Q: What does TASK on r2SCAN geometries give for AlP (F-43m) with 6.25% of the Al atoms replaced by Zn (1.5×10²¹ cm⁻³) (neutral dopants arranged periodically, fixed undoped r2SCAN cell, without spin-orbit interaction) (remark: the same calculation in HSE06 missed its lab check)?
A: The optical effective mass of the holes is 0.655 m_e and the unscreened plasma energy is 1.79 eV.

Task: estimate the LAK on r2SCAN geometries result for AlAs (F-43m) with C on 1.56% of the As sites (3.4×10²⁰ cm⁻³) (periodic array of neutral dopants, at the undoped r2SCAN lattice, no spin-orbit coupling) (remark: the same calculation in HSE06 missed its lab check).
Answer: optical effective mass of the holes 0.563 m_e and unscreened plasma energy 0.914 eV

Q: What does TASK on r2SCAN geometries give for BP (F-43m) with Mg on 6.25% of the B sites (2.7×10²¹ cm⁻³) (periodic array of neutral dopants, at the undoped r2SCAN lattice, no spin-orbit coupling) (remark: the same calculation in HSE06 missed its lab check; the band is ill-defined at some k-points; the mass is rough, as the band is strongly mixed)?
A: The optical effective mass of the holes is 0.466 m_e and the unscreened plasma energy is 2.82 eV.

Q: What does LAK on r2SCAN geometries give for SiGe (F-43m) with Be replacing 3.12% of the Si atoms (7.3×10²⁰ cm⁻³) (long-range-ordered alloy, regularly spaced neutral dopants, constrained to the pristine r2SCAN cell, no SO coupling) (remark: the same calculation in HSE06 missed its lab check)?
A: The optical effective mass of the holes is 0.370 m_e and the unscreened plasma energy is 2.33 eV.

Task: estimate the r²SCAN result for diamond (Fd-3m) with B_C defects at a concentration of 5.5×10²¹ cm⁻³ (site fraction 3.12%) (neutral dopants arranged periodically, fixed undoped r2SCAN cell, without spin-orbit interaction) (remark: the same calculation in HSE06 missed its lab check).
Answer: optical effective mass of the holes 0.567 m_e and unscreened plasma energy 3.67 eV

Task: estimate the LAK on r2SCAN geometries result for AlSb (F-43m) with Be on 1.56% of the Al sites (2.7×10²⁰ cm⁻³) (periodic array of neutral dopants, at the undoped r2SCAN+rVV10 lattice, no spin-orbit coupling) (remark: the same calculation in HSE06 missed its lab check).
Answer: optical effective mass of the holes 0.409 m_e and unscreened plasma energy 0.950 eV